We ran r2SCAN-D4//ωB97X-D3(BJ) on gaseous TaCl3Br (name: bromotrichlorotantalum) (remark: not checked against measurements) and found that its ionization energy without geometry relaxation is 7.35 eV, its IE_ad is 6.95 eV and its vertical electron affinity is 1.55 eV.
When gaseous TiF4(CO) (name: carbonyltetrafluorotitanium) is calculated with B2GP-PLYP-D3(BJ)//ωB97X-D3(BJ) (remark: not checked against measurements), the ionization energy without geometry relaxation is 14.09 eV, the vertical electron affinity is 0.54 eV, the adiabatic electron affinity (AEA) is 1.54 eV and the negative-ion vertical detachment energy is 2.42 eV.